DFT results

| Compound | System | Method | Remark | ETS − E(separated reactants) [eV] | ΔE‡ (from the adsorbed state) [eV] | Change in transition-state energy due to the inhibitor (inhibited − uninhibited, most favorable site on each) [eV] |
|---|---|---|---|---|---|---|
| amorphous SiO2 with a methylated surface, used as a model of SiOCH, having 2.8 Si-CH3 and 1.4 OH per square nanometer | reaction O-H* + Ru(chd)(CO)3 → O-Ru(CO)3(chd·H)* (Ru(chd)(CO)3 = tricarbonyl(1,3-cyclohexadiene)ruthenium) at a full inhibitor layer of bis(dimethylamino)dimethylsilane (bound by SiMe2(NMe2)2 + H* → SiC4H12N* + C2H7N; 0.7 per nm²), surface cell area 1.45 nm² | rev-vdW-DF2//r2SCAN+rVV10 | not checked against measurements; from a constrained structure, not a true saddle; one patch of a glass that a learned potential made; the slab may have a lower form | 2.78 | 3.34 | 2.12 |